First-principles data

Within r²SCAN+D3(BJ), RbMgRhCl6 (P312, no. 149) is found to have a static relative permittivity of 5.0.